Computed values

C8H12N2O6 (P21/c); r2SCAN+rVV10; electron density of states mass 11 m_e; effective density of conduction states at 300 K 8.9e+20 per cm³; distance to the next conduction band 0.00 eV; hole density of states mass 27 m_e; effective density of valence states at 300 K 3.5e+21 per cm³; distance to the next valence band 0.00 eV
Au4PdSc (C2/m); r2SCAN meta-GGA; electrons per atom (filled shells, Sc 3d) 1.8; band centre from the Fermi level (filled shells, Sc 3d) -3.04 eV; electrons per atom (filled shells, Pd 4d) 9.4; band centre from the Fermi level (filled shells, Pd 4d) -2.66 eV; electrons per atom (filled shells, Au 5d) 9.7; band centre from the Fermi level (filled shells, Au 5d) -4.73 eV
In2NpCl4F2 (C2/m); r2SCAN+rVV10; net magnetic moment 0.33 μB per atom
AlPSe4 (P-42c); r2SCAN+rVV10 shifted to the HSE06 gap; refractive index at long wavelengths 2.40; electronic permittivity 5.76; refractive index at 589 nm 2.56; birefringence at long wavelengths 0.043; birefringence at 589 nm 0.023; onset of direct absorption at 1 per μm 2.92 eV
Ba8RhPt2Zn (P2/m); r2SCAN meta-GGA; mean Bader basin volume (Ba) 42.2 Å³; mean Bader basin volume (Rh) 47.5 Å³; mean Bader basin volume (Pt) 49.1 Å³; mean Bader basin volume (Zn) 57.9 Å³
C8H20S2Si2 (P-1); r2SCAN+rVV10; formation energy -0.17 eV per atom
B2CoCrO6 (R-3); HSE06 hybrid DFT; computed least direct gap 3.57 eV
Cs3GdO3 (C2/m); r2SCAN+rVV10; mean Bader charge (Cs) 0.78 e; mean Bader charge (Gd) 1.91 e; mean Bader charge (O) -1.42 e
In5Sr (P6/mmm); r2SCAN meta-GGA; permittivity at 633 nm (ε1) -30; permittivity at 633 nm (ε2) 22
C3CdKN3O3 (Pnma); r2SCAN shifted to the HSE06 gap; refractive index at long wavelengths 1.66; electronic permittivity 2.74; refractive index at 589 nm 1.68; birefringence at long wavelengths 0.290; birefringence at 589 nm 0.308; Abbe number 44
Al2As3Ga (Cc); r2SCAN meta-GGA; hole mass (normal to the bc plane) 0.47 m_e; hole mass (along b) 0.48 m_e; hole mass (along c) 0.48 m_e
rock salt lutetium monosulfide; r2SCAN meta-GGA; permittivity at 633 nm (ε1) -9.1; permittivity at 633 nm (ε2) 2.2